Compound  Space group  Case  Functional  Calculated E_gap [eV]
AlInScN3  P3m1  at 8 GPa  hybrid DFT (HSE06)  2.9